Computed values

1. Y3Sc2Sb3 in P63/mcm, La substituting for Y, 16.7% La: r2SCAN+SOC electronic density of states near the Fermi level (within about 0.4 eV) 0.802 states/eV per atom
2. In4Ag2PdLa in R-3m, rhombohedral, neutral vacancy on the In sublattice (4-fold site), 32-site supercell: r2SCAN+D3(BJ)-ATM electronic density of states near the Fermi level (within about 0.4 eV) 0.422 states/eV per atom
3. Ir3Mo in P63/mmc, hexagonal, Cu-on-Ir substitution, substituted fraction x = 1/18: DFT (PBEsol) electronic density of states near the Fermi level (within about 0.4 eV) 0.642 states/eV per atom
4. Sn2FeNb6 in P31m, trigonal: mBEEF electronic density of states near the Fermi level (within about 0.4 eV) 0.735 states/eV per atom
5. PdNi2Sn in P4/mmm, Zn substituting for Pd, 1 in 8: DFT (PBEsol) (remark: doubtful: the average over energy may be far from the value at the Fermi level itself, and can even change the other way) electronic density of states near the Fermi level (within about 0.4 eV) 0.480 states/eV per atom
6. AuMgBa in P-6m2, hexagonal: r2SCAN+SOC electronic density of states near the Fermi level (within about 0.4 eV) 0.698 states/eV per atom
7. Al2ZnCu3 in Imma, orthorhombic: DFT-LDA electronic density of states near the Fermi level (within about 0.4 eV) 0.189 states/eV per atom
8. Ta5W2CN6 in P3m1: mBEEF electronic density of states near the Fermi level (within about 0.4 eV) 0.290 states/eV per atom